ordered Mg2Sn0.5Si0.5O4 (space group P3m1); DFT-PBE (remark: doubtful: it includes the strain energy of another functional's geometry); ΔH_f: -2.38 eV/atom
Ti2MoVSi4 (space group Pmmm); DFT-PBEsol; ΔH_f: -0.46 eV/atom
Rb6FeO4 (space group P63mc); PBE+U; ΔH_f: -1.28 eV/atom
Ti3CN2 (space group P-3m1); DFT-PBE; ΔH_f: -1.48 eV/atom